Computed values

As2 Te2 Ti1 Zr1 [#44], (1 0 0)-oriented surface, film thickness 3.6 Å
functional: HISS
calculated energy gap: 0.63 eV

Ir3 Si5 Y2 [#15], Pb_Si center (site 1 of 3), 1 out of 20
functional: optPBE-vdW
remark: doubtful: it includes the strain energy of another functional's geometry
substitution energy: 2.79 eV

F1 Ga1 S1 [#160], freestanding sheet, 1-layer
functional: HISS
remark: doubtful
electron affinity: 2.86 eV

Ir3Zn7 [C2/m], (010) surface, 7.7 Å film
functional: optB88-vdW
average DOS within approximately ±0.2 eV of the Fermi level: 0.377 states/eV per atom

C4 Ge1 Si6 Sn5 [#42]
functional: MACE-MPA-0 (machine-learned potential)
remark: doubtful: it relaxed to a cell whose proportions differ from the given one's by over 8%
v_L (polycrystal): 5.050 km/s
transverse acoustic velocity v_T in polycrystalline form: 2.340 km/s
Debye temperature Θ_D from the average sound velocity: 295.4 K

S1 Sb6 Te8 [#8], Te_Sb (q = 0) center (site 2 of 4), 30-atom cell, μ_i = μ_i(pure element)
functional: HSE06+D3(BJ)
remark: doubtful: it includes the strain energy of another functional's geometry
formation enthalpy: 1.10 eV

Hf1 N6 Ti4 Zr1 [#8]
functional: MACE-MPA-0 (machine-learned potential)
formation energy: -1.75 eV/atom

Ga2 Ni3 Sc1 [#194], (10-10)-oriented surface, film thickness 3.5 Å
functional: r²SCAN
⟨d_NN⟩: 2.390 Å
film thickness t from the outermost nuclear positions: 2.444 Å
separation of the closest pair of atoms: 2.305 Å

Al6 Cu5 Rh1 [#65], (0 1 0)-oriented surface, film thickness 12.6 Å
functional: HISS
average DOS within approximately ±0.2 eV of the Fermi level: 0.184 states/eV per atom

Be1 S4 Zn3 [#121], (1 0 0)-oriented surface, film thickness 13.1 Å
functional: vdW-DF2
valence band maximum below the vacuum level: 6.71 eV

Mo2OsTe4 [P-1]
functional: CAM-B3LYP
calculated energy gap: 3.11 eV

Mg1 Ni1 Si1 [#129]
functional: optB86b-vdW
average DOS within approximately ±0.4 eV of the Fermi level: 0.512 states/eV per atom